## CuC2N3 [Cmcm], B on C's site
r2SCAN+rVV10, against HSE06's band edges results
distance of the deepest charge transition level from the closer band edge: 1.66 eV
donor level below the CBM: 2.77 eV
dopant acceptor ionization energy E$_A$ − E$_V$: 1.66 eV

## Ag$_2$Au$_3$Sc$_5$O$_{10}$ [Cmcm, #63], nitrogen incorporated on the oxygen sublattice
r2SCAN, against HSE06's band edges results
distance of the deepest charge transition level from the closer band edge: 0.72 eV
dopant acceptor ionization energy E$_A$ − E$_V$: 0.72 eV

## CuHgBe$_2$GaTe$_5$ [P2$_1$, #4], hydrogen interstitial defect
r2SCAN+rVV10, against HSE06's band edges results
distance of the deepest charge transition level from the closer band edge: 0.31 eV
donor level below the CBM: 1.30 eV
acceptor energy level E$_A$ measured from the top of the valence band: 0.31 eV
E$_f$(H_i⁺, E$_F$ = E$_{VBM}$): 1.47 eV

## KTlAl$_2$As$_4$S$_{10}$ [P1, #1], germanium incorporated on the arsenic sublattice
r2SCAN, against HSE06's band edges results
distance of the deepest charge transition level from the closer band edge: 1.15 eV
acceptor energy level E$_A$ measured from the top of the valence band: 1.15 eV

## Be$_3$Ge$_2$SiAs$_6$ [Pna2$_1$, #33], hydrogen interstitial defect
r2SCAN+rVV10, against HSE06's band edges results
distance of the deepest charge transition level from the closer band edge: 0.36 eV
donor level below the CBM: 0.86 eV
acceptor energy level E$_A$ measured from the top of the valence band: 0.36 eV
E$_f$(H_i⁺, E$_F$ = E$_{VBM}$): 1.66 eV

## Cu$_2$GaAlO$_4$ [Pc, #7], nitrogen incorporated on the oxygen sublattice
r2SCAN, against HSE06's band edges results
distance of the deepest charge transition level from the closer band edge: 0.20 eV
acceptor energy level E$_A$ measured from the top of the valence band: 1.55 eV
classical barrier for nonradiative carrier capture: 1.06 eV
acceptor PL peak energy: 1.21 eV

## GaAsSe [Pbam], interstitial H
r2SCAN+rVV10, against HSE06's band edges results
distance of the deepest charge transition level from the closer band edge: 0.72 eV
donor level below the CBM: 0.72 eV
acceptor energy level E$_A$ measured from the top of the valence band: 1.15 eV
E$_f$(H_i⁺, E$_F$ = E$_{VBM}$): 0.50 eV

## CaMgAsI [R$\bar{3}$m, #166], lithium incorporated on the magnesium sublattice
r2SCAN+rVV10, against HSE06's band edges results
distance of the deepest charge transition level from the closer band edge: 0.40 eV
acceptor energy level E$_A$ measured from the top of the valence band: 0.40 eV
classical barrier for nonradiative carrier capture: 2.01 eV
acceptor PL peak energy: 1.74 eV

## HgCd3Se4 [P-43m], As on Se's site
r2SCAN+rVV10, against HSE06's band edges results
distance of the deepest charge transition level from the closer band edge: 0.47 eV
dopant acceptor ionization energy E$_A$ − E$_V$: 0.47 eV

## GaAl$_6$Sb$_7$ [I$\bar{4}$m2, #119], hydrogen interstitial defect
r2SCAN+rVV10, against HSE06's band edges results
distance of the deepest charge transition level from the closer band edge: 0.55 eV
donor level below the CBM: 1.03 eV
acceptor energy level E$_A$ measured from the top of the valence band: 0.55 eV
E$_f$(H_i⁺, E$_F$ = E$_{VBM}$): 1.38 eV

## In$_6$Al$_6$SbAs$_{11}$ [P222$_1$, #17], hydrogen interstitial defect
r2SCAN+rVV10, against HSE06's band edges results
distance of the deepest charge transition level from the closer band edge: 0.36 eV
donor level below the CBM: 0.72 eV
acceptor energy level E$_A$ measured from the top of the valence band: 0.36 eV
E$_f$(H_i⁺, E$_F$ = E$_{VBM}$): 1.50 eV

## Ag2CuPSe4 [I-4], As on Se's site
r2SCAN, against HSE06's band edges results
distance of the deepest charge transition level from the closer band edge: 0.47 eV
dopant acceptor ionization energy E$_A$ − E$_V$: 0.81 eV